Simulation summary

compound	space group	case	theory	ionization potential [eV]
Ca3Al2O6	I4/mmm	(101) surface, 7.2 Å film	DFT-LDA	5.40
Cd3SeTe2	Cc	(010) surface, 20.2 Å film	HSE06 hybrid DFT	5.84